zinc-blende SiGe, point defect Co_Si, an ordered alloy, charge 0, spin 1/2, about C3v symmetry, nucleus: Co with 4 Ge at 2.35 to 2.40 Å, part of the defect and with the most spin
functional: PBEsol on HSE06 geometries
remark: transition-metal guests' couplings missed their lab check; another electronic state than HSE06's; may be spin-contaminated; the orbital term is left out, and may be large
A_iso(⁵⁹Co): -38.8 MHz
b(⁵⁹Co) (defined by A∥ = a + 2b): 78.1 MHz